{"formula": "Sn3Ge2", "sg": "P4/mbm", "case": "+0.5% uniaxial strain along [110]", "xc": "SevenNet-l3i5 (machine-learned potential)", "mean atomic volume [A^3/atom]": 24.6}
{"formula": "PtCuAl4", "sg": "P4/mmm", "xc": "rev-vdW-DF2", "electronic density of states near the Fermi level (within about 0.2 eV) [states/eV per atom]": 0.355}